DFT results

When the recoil ejection of TiCl from the surface of Cl-modified TiN(100) (N → 3 Cl, 2.8 per nm²), initially bare (TiCl with its bridging ligands kicked collectively along the outward normal, 1 Ti–N + 3 Ti–Cl + 1 Cl–Ti bonds to the surface, Ti depth 0.48 Å below the top atom, cell area 0.71 nm², 0 K) is calculated with r²SCAN molecular dynamics (remark: not checked against measurements; the threshold for a recoil of one of its atoms alone could be quite different), the threshold recoil energy is 10.3 eV and the ratio of the threshold recoil energy to the frozen-atom removal energy is 1.33.